First-principles data

When Ag₂Ru₂O₇ [Fd-3m] is calculated with r2SCAN, the rigidity modulus is 88 GPa and the tensile modulus is 226 GPa.
We ran r2SCAN on Ba₄Mo₁₄N₂₁ [P-6] and found that its rigidity modulus is 78 GPa and its tensile modulus is 210 GPa.
We ran r2SCAN+U on chromatite (calcium chromate) and found that its rigidity modulus is 31 GPa and its tensile modulus is 82 GPa.
When FeInV₂O₈ [Pnnm] is calculated with r2SCAN+U, the rigidity modulus is 50 GPa and the tensile modulus is 128 GPa.
We ran r2SCAN on LiYO₂ [Pnma] and found that its rigidity modulus is 64 GPa and its tensile modulus is 165 GPa.
When Sc3CNCl2 [R3m] is calculated with r2SCAN+rVV10, the rigidity modulus is 37 GPa and the tensile modulus is 94 GPa.
We ran r2SCAN+U+rVV10 on alpha-VO(SO4) [P4/n] and found that its rigidity modulus is 57 GPa and its tensile modulus is 131 GPa.
We ran r2SCAN+U+rVV10 on Co₂TaSbO₆ [R3] and found that its rigidity modulus is 43 GPa and its tensile modulus is 117 GPa.
When Ca₂Bi₂O₇ [P3₁21] is calculated with r2SCAN, the rigidity modulus is 65 GPa and the tensile modulus is 164 GPa.
When Ag2O [Ibam] is calculated with r2SCAN, the rigidity modulus is 7 GPa and the tensile modulus is 19 GPa.
We ran PBEsol on MgWO4 [C2] and found that its rigidity modulus is 50 GPa and its tensile modulus is 128 GPa.
We ran r2SCAN on Ba₅Sb₂O₂ [P4/mmm] and found that its rigidity modulus is 17 GPa and its tensile modulus is 44 GPa.